Calculated properties

* diamond cubic silicon (Fd3̄m), Feᵢ-Zn_Si associate, charge 0, spin 2, about Cs symmetry, nucleus: Fe with 1 Zn at 2.41 Å and 9 Si at 2.48 to 2.91 Å, part of the defect and with the most spin: DD-PBE0 on HSE06 geometries net spin on the atom (in its Voronoi cell) 2.812 electrons